Simulation summary

With r2SCAN+rVV10, we obtain for Mo(CO)6 adsorbed on a free monolayer of WS2 (coverage 0.72 per nm², intact) a minimum non-bonding separation of adsorbate O from surface S of 3.37 Å.